Simulation summary

Task: estimate the PET-MAD-S 1.6 (machine-learned potential) result for Ni2LaPO (Cmcm, No. 63).
Answer: shear modulus (VRH average) 68.68 GPa, E_Hill 176.2 GPa, polycrystalline Poisson's ratio ν (Hill average) 0.283, polycrystalline P-wave velocity 5.538 km/s, S-wave velocity of the polycrystalline material 3.049 km/s and Debye temperature ΘD from the average sound velocity 423.5 K

Task: estimate the PET-OMat-S+D3(BJ) (machine-learned potential) result for PdCuSr2Cl8 (Fmmm, No. 69) (remark: not the ground state).
Answer: shear modulus (VRH average) 12.35 GPa, E_Hill 33.47 GPa, frequency of the highest optical mode at Γ in the computed cell 314.0 1/cm, excess enthalpy over a mechanical mixture of I4/mcm SrCuCl4 and I4/mcm SrPdCl4 -1.311 meV atom⁻¹, polycrystalline Poisson's ratio ν (Hill average) 0.355 and polycrystalline P-wave velocity 3.960 km/s

Task: estimate the PET-OMat-S (machine-learned potential) result for Mo6Ti (R-3m, No. 166).
Answer: shear modulus (VRH average) 89.88 GPa, E_Hill 238.5 GPa, C11 343.4 GPa, C12 165.8 GPa, C13 180.7 GPa and C33 326.6 GPa

Task: estimate the MACE-MPA-0 (machine-learned potential) result for TiTaGe2Si2 (C2/m, No. 12).
Answer: shear modulus (VRH average) 77.01 GPa, E_Hill 195.0 GPa, polycrystalline Poisson's ratio ν (Hill average) 0.266, polycrystalline P-wave velocity 5.585 km/s, S-wave velocity of the polycrystalline material 3.154 km/s and Debye temperature ΘD from the average sound velocity 420.0 K

Q: What does PET-MAD-S 1.6 (machine-learned potential) give for CdBeSe2 (Pmn2_1, No. 31)?
A: The shear modulus (VRH average) is 28.94 GPa, the E_Hill is 74.39 GPa, the polycrystalline Poisson's ratio ν (Hill average) is 0.285, the polycrystalline P-wave velocity is 4.298 km/s, the S-wave velocity of the polycrystalline material is 2.356 km/s and the Debye temperature ΘD from the average sound velocity is 278.1 K.

Task: estimate the PET-OMAD-S (machine-learned potential) result for Mg2Cs2PAs (P4mm, No. 99).
Answer: shear modulus (VRH average) 16.48 GPa, E_Hill 39.60 GPa, C11 58.23 GPa, C12 9.08 GPa, C13 13.22 GPa and C33 24.80 GPa

Task: estimate the Stillinger-Weber (force field) result for CdZn5S4Te2 (Cm, No. 8).
Answer: shear modulus (VRH average) 33.12 GPa, E_Hill 87.31 GPa, frequency of the highest optical mode at Γ in the computed cell 445.1 1/cm, excess enthalpy over a mechanical mixture of Imm2 Zn3S2Te and Imm2 Cd3S2Te 11.88 meV atom⁻¹, polycrystalline Poisson's ratio ν (Hill average) 0.318 and polycrystalline P-wave velocity 5.059 km/s

Q: What does PET-OMat-S (machine-learned potential) give for Al3MoY2 (R-3m, No. 166)?
A: The shear modulus (VRH average) is 48.28 GPa, the E_Hill is 122.5 GPa, the C11 is 141.7 GPa, the C12 is 49.82 GPa, the C13 is 63.90 GPa and the C33 is 157.6 GPa.

Task: estimate the PET-OMat-S (machine-learned potential) result for ZnNiRuHf (Pmmm, No. 47).
Answer: shear modulus (VRH average) 72.05 GPa, E_Hill 189.2 GPa, polycrystalline Poisson's ratio ν (Hill average) 0.313, polycrystalline P-wave velocity 4.805 km/s, S-wave velocity of the polycrystalline material 2.508 km/s and Debye temperature ΘD from the average sound velocity 341.6 K

Task: estimate the PBEsol result for LiAlGe (F-43m).
Answer: shear modulus (VRH average) 50.65 GPa, E_Hill 118.7 GPa, C11 118.8 GPa, C12 31.04 GPa, C44 55.73 GPa and polycrystalline Poisson's ratio ν (Hill average) 0.172

Q: What does PET-MAD-S 1.6 (machine-learned potential) give for MoW4C4 (I4/m, No. 87)?
A: The shear modulus (VRH average) is 172.6 GPa, the E_Hill is 444.8 GPa, the C11 is 601.3 GPa, the C12 is 260.2 GPa, the C13 is 172.5 GPa and the C33 is 743.6 GPa.

Task: estimate the PBEsol result for InScN2 (P3m1, No. 156).
Answer: shear modulus (VRH average) 47.11 GPa, E_Hill 127.0 GPa, C11 225.8 GPa, C12 125.1 GPa and C13 107.1 GPa